Computed values

When a thin (100)-oriented layer of RbMgAgTe₂ (about 9 Å thick, with sulfur in place of the outermost tellurium) is calculated with DFT-HSE06, the calculated smallest direct gap is 1.984 eV.
We ran rVV10 on SnTeS₄ in P2/m, No. 10 and found that its calculated smallest direct gap is 1.119 eV.
When an ultrathin sheet of AuTlBr₄ in C2/m, No. 12 (3 monolayers) is calculated with DFT-HSE06, the calculated smallest direct gap is 1.788 eV.
We ran DFT-PBEsol on Cd₂OS (010) in Cm, No. 8 (7.7 Å slab) and found that its calculated smallest direct gap is 1.164 eV.
We ran GW (G₀W₀@PBEsol) on a sheet of CdI2-type CaI2 in P-3m1 (4 layers) and found that its calculated smallest direct gap is 6.349 eV.
We ran DFT-HSE06 on Mg₂CdZnO₄ (010) in Cm, No. 8 (8.3 Å slab) and found that its calculated smallest direct gap is 3.115 eV.
When CuBO₂ (110) in I4̄2d, No. 122 (15.2 Å slab) is calculated with HISS, the calculated smallest direct gap is 4.058 eV.
When a thin (112̄0)-oriented layer of Y₂CF₂ (thickness t ≈ 7 Å (ordered-cell indices), Sc substitution at the outermost Y sites) is calculated with optB88-vdW, the calculated smallest direct gap is 1.813 eV.
When ordered Cd₀.₂Zn₀.₈Te (010) in Cm, No. 8 (6.5 Å slab) is calculated with sX-LDA, the calculated smallest direct gap is 2.264 eV.
When an ultrathin sheet of SnGeO₃ in R3̄, No. 148 (thickness 1 layer) is calculated with DFT (LDA), the calculated smallest direct gap is 3.805 eV.
We ran DFT-PBEsol on Y₃Sc₂InN₆ (010) in Cmmm, No. 65 (21.3 Å slab) and found that its calculated smallest direct gap is 0.364 eV.
We ran optB86b-vdW on Pb₂CdSTe₂ in P3̄m1, No. 164 and found that its calculated smallest direct gap is 0.752 eV.
When InAl₃P₂Sb₂ in R3m, No. 160 is calculated with DFT-HSE06, the calculated smallest direct gap is 1.169 eV and the hole mass (harmonic mean over directions) is 0.250 m_e.
When ordered Cd₀.₆Zn₀.₄S (100) in C2, No. 5 (4.5 Å slab) is calculated with r²SCAN+D4, the calculated smallest direct gap is 2.663 eV.
We ran DFT (LDA) on CsLi2BiBr6 in R-3 and found that its calculated smallest direct gap is 3.318 eV.
When CsSnSe₃ in P1̄, No. 2 is calculated with DFT-HSE06, the calculated smallest direct gap is 2.235 eV.
When yttrium disulfide (001) in P2₁/c, No. 14 (15.4 Å slab) is calculated with DFT (LDA), the calculated smallest direct gap is 1.136 eV.
We ran N12-SX on ordered Rb₂Se₀.₅Te₀.₅ in R3̄m, No. 166 and found that its calculated smallest direct gap is 2.624 eV.
We ran DFT (LDA) on HgGeSe (010) in P2₁/m, No. 11 (9.9 Å slab) and found that its calculated smallest direct gap is 0.703 eV.
When BiAsS₃ in Pnma, No. 62 is calculated with HISS, the calculated smallest direct gap is 1.726 eV.
When Ta2Co2AlSb in I-42d is calculated with DFT-HSE06, the calculated smallest direct gap is 1.367 eV and the hole mass (harmonic mean over directions) is 0.624 m_e.
We ran HISS on the (010) surface of Sc2S2Te in Immm (5.1 Å film) and found that its calculated smallest direct gap is 3.182 eV.
We ran DFT-HSE06 on NaTl₂AlF₆ (110) in Fm3̄m, No. 225 (8.8 Å slab) and found that its calculated smallest direct gap is 5.220 eV.
When ordered GaAs₀.₈Sb₀.₂ (100) in I4̄m2, No. 119 (4.1 Å slab) is calculated with DFT-HSE06, the calculated smallest direct gap is 1.657 eV.